Simulation summary

DFT (PBEsol) gives the (100) surface of Cd5S2Te3 (Imm2) (8.8 Å film) an EA of 4.02 eV.

HSE06 hybrid DFT gives a (311)-oriented surface of fluorite calcium fluoride (4.9 Å slab) an EA of 1.10 eV.